With LDA (VWN), we obtain for AlFe3 (No. 225) (+1.5% [110] uniaxial strain) a DOS within ~0.2 eV of E_F of 1.035 states/eV per atom, an average Fermi velocity of 2.069 10⁵ m/s, a degree of spin polarisation around E_F of -15.04 % and a largest atomic spin magnetic moment of 2.278 Bohr magnetons. In experiments on unstrained AlFe3 (ordered bcc, Fm-3m), the ordered moment is 2.14 μB (for Fe, Fe site with eight Fe neighbours). With BEEF-vdW, we obtain for InAg2CuLa4 (No. 166) a DOS within ~0.2 eV of E_F of 1.115 states/eV per atom. Calculations on SnAlPt2Ca (No. 129) (+1% [110] uniaxial strain) with DFT (PBEsol) yield a DOS within ~0.2 eV of E_F of 0.555 states/eV per atom, a strain energy of 0.143 meV/atom and a tension-positive uniaxial stress of 0.272 GPa. Calculations on ScPtCuGa (F-43m) with vdW-DF3-opt1 yield a DOS within ~0.2 eV of E_F of 0.488 states/eV per atom and an average Fermi velocity of 5.577 10⁵ m/s. With r2SCAN+rVV10, we obtain for Al5AgTi4 (No. 123) a DOS within ~0.2 eV of E_F of 0.650 states/eV per atom. With MN15-L, we obtain for NiAgGa4 (P4/mmm) a DOS within ~0.2 eV of E_F of 0.336 states/eV per atom. With DFT (PBEsol), we obtain for Cu2MoB4 (No. 71) (+2.25% [010] uniaxial strain) a DOS within ~0.2 eV of E_F of 0.557 states/eV per atom, a strain energy of 3.202 meV/atom and a tension-positive uniaxial stress of 5.623 GPa. Calculations on MoTa4Nb (No. 12) (at the lattice parameters of NbW4Mo) with r2SCAN meta-GGA yield a DOS within ~0.2 eV of E_F of 0.912 states/eV per atom, a G_VRH of 78.36 GPa, an E_Hill of 215.1 GPa, a Poisson's ratio from the Hill-averaged bulk and shear moduli of 0.372, a longitudinal acoustic velocity (polycrystalline average) of 4.963 km/s and a polycrystalline transverse sound velocity of 2.238 km/s. Calculations on PtTiSc (No. 189) with r2SCAN meta-GGA yield a DOS within ~0.2 eV of E_F of 0.593 states/eV per atom. With HSE06+D3(BJ), we obtain for Zr2SnTe3Se3 (No. 156) a DOS within ~0.2 eV of E_F of 0.114 states/eV per atom. With DFT-LDA, we obtain for InB2 (No. 191) a DOS within ~0.2 eV of E_F of 0.257 states/eV per atom and an average Fermi velocity of 12.92 10⁵ m/s. With AM05, we obtain for BiCdPb3 (No. 11) (at the lattice parameters of In3CdBi) a DOS within ~0.2 eV of E_F of 0.486 states/eV per atom.